{"formula": "amorphous HfO2 with 6.7 OH per nm²", "case": "reaction [C7H5O2]* + HfCl4 → Cl* + [C7H5O2]HfCl3* at a full inhibitor layer of benzoic acid (bound by PhCOOH + OH* → C7H5O2* + H2O; 5.0 per nm²), less one molecule per cell,, 1.19 nm² cell", "xc": "r2SCAN+rVV10", "remark": "not checked against measurements; in the adsorbed product the ligand only bridges to the surface; one patch of a glass that a learned potential made; other bonds change too", "adsorbed-product state energy with respect to the isolated reactants [eV]": -0.39}
{"formula": "amorphous SiO2 with 4.1×10¹⁴ OH/cm²", "case": "reaction O-[C3H9Si]* + Co(iPr-amd)2 → O-Co(iPr-amd)* + [C3H9Si]iPr-amd (Co(iPr-amd)2 = bis(N,N'-diisopropylacetamidinato)cobalt) at a full inhibitor layer of (dimethylamino)trimethylsilane (bound by SiMe3(NMe2) + H* → SiC3H9* + C2H7N; 2.8 per nm²), less one molecule per cell,, simulation cell cross-section 1.45 nm²", "xc": "HSE06-D3(BJ)//r2SCAN+rVV10", "remark": "not checked against measurements; one patch of a glass that a learned potential made; the slab has a lower form", "adsorbed-product state energy with respect to the isolated reactants [eV]": 1.74}
{"formula": "bare Cu(100)", "case": "reaction Ru(EtCp)2 → C14H17Ru* + H* (by C-H scission; Ru(EtCp)2 = bis(ethylcyclopentadienyl)ruthenium) at a full inhibitor layer of (dimethylamino)trimethylsilane (bound by SiMe3(NMe2) → SiC5H14N* + ½ H2; 2.0 per nm²), less one molecule per cell,, 1.01 nm² cell", "xc": "optB88-vdW//r2SCAN+rVV10", "remark": "not checked against measurements; crowded by its periodic images", "activation barrier from the adsorbed state [eV]": 1.30}
{"formula": "clean (110) surface of tungsten", "case": "reaction SiH3(NiPr2) → SiH3* + NiPr2* (SiH3(NiPr2) = (diisopropylamino)silane) at a full inhibitor layer of butanethiol (bound by BuSH → C4H9S* + ½ H2; 6.1 per nm²), less one molecule per cell,, cell footprint 1.48 nm², gas pressure set to 10 Pa", "xc": "transition-state theory on r2SCAN+rVV10", "remark": "not checked against measurements; from a constrained structure, not a true saddle; the reference layer relaxed to a lower form; with estimated vibrations", "log10 of the prefactor of the reaction from the adsorbed state in s⁻¹ at 250 °C": 12.0, "base-10 logarithm of the unimolecular rate constant from the adsorbed state in s⁻¹ at 250 °C": -25.4}
{"formula": "bare TiN(100)", "case": "reaction Ru(tmm)(CO)3 → Ru(tmm)(CO)2* + CO* (Ru(tmm)(CO)3 = tricarbonyl(trimethylenemethane)ruthenium) at a full inhibitor layer of iodoethane (bound by EtI → C2H5* + I*; 1.7 per nm²), 1.78 nm² cell", "xc": "r2SCAN+rVV10", "remark": "not checked against measurements; an unconfirmed saddle", "transition-state energy relative to the separated reactants [eV]": -0.21, "ΔETS = ETS(with inhibitor) − ETS(without inhibitor), best site on each surface [eV]": 0.56}
{"formula": "clean (0001) surface of ruthenium", "case": "reaction [C6H6N]* + Si(OH)(OtBu)3 → OH* + [C6H6N]Si(OtBu)3* (Si(OH)(OtBu)3 = tris(tert-butoxy)(hydroxy)silane) at a full inhibitor layer of aniline (bound by aniline → C6H6N* + ½ H2; 1.9 per nm²), cell footprint 1.57 nm², gas pressure set to 10 Pa", "xc": "transition-state theory on optB88-vdW//r2SCAN+rVV10", "remark": "not checked against measurements; an unconfirmed saddle; the product can fall back, so it assumes a further step that takes 1 s; with estimated vibrations", "log10 of the net turnover frequency in s⁻¹ at 150 °C, neglecting competing reactions": -9.9, "log10 of the net turnover frequency in s⁻¹ at 250 °C, neglecting competing reactions": -8.4, "log10 of the net turnover frequency in s⁻¹ at 350 °C, neglecting competing reactions": -9.3}